With ωB97M-V//r2SCAN+rVV10, we obtain for the reaction Si-H* + SiCl4 → Si-SiCl3* + HCl on H-capped silicon (100)-(2×1) surface, one H on each atom of the dimers (1.18 nm² cell) (remark: not checked against measurements; other bonds change too) a reaction energy (from the separated reactants to the adsorbed products) of 0.23 eV, a reaction energy (from the separated reactants to the separated products) of 0.41 eV and a desorption energy of the gaseous product of 0.18 eV.
With RPBE//rev-vdW-DF2, we obtain for the reaction (CH3)3CNH2* → (CH3)3CNH* + H* on Si-terminated Mo5Si3(110) (remark: not checked against measurements) a reaction energy (each species adsorbed separately) of -0.62 eV.